Q: What does r²SCAN+rVV10 give for the band of the bend of OH bonded to Si (mixed with the Si-O stretch of OH bonded to Si; motion of the slab's own bonds; the lower in wavenumber of 2 such; one mode per cell) at the reacting site before the step O-H* + SiPh(OMe)3 → O-SiPh(OMe)2* + MeOH on amorphous SiO2 with 4.1 OH/nm² (in-plane cell area of 1.5 nm²) (remark: one small patch, and a learned potential made the glass; less sure, as it couples to atoms that were held)?
A: The share of the named motion in the band is 62 %.

Q: What does r²SCAN+rVV10 give for the band of the bend of OH bonded to two Al and Hf (mixed with the symmetric Hf-O stretch of O bonded to two Al and Hf; the 2nd highest in wavenumber of 3 such; 2 modes per cell) at the reacting site after the step O-H* + O-HfCl3* → (O)2HfCl2* + HCl (earlier: HfCl4 binds at O-H and loses Cl as HCl) on hydroxylated α-Al2O3(0001) slab bearing 15.3 bridging OH per square nanometer of surface (in-plane cell area of 1.4 nm²) (remark: the product may have lower forms)?
A: The share of the named motion in the band is 43 %.